DFT results

crystal	space group	case	functional	substitution energy E_sub [eV]
TiIrRhIn	I-4m2	Mg_In, 1 in 8	DFT (r2SCAN)	-0.23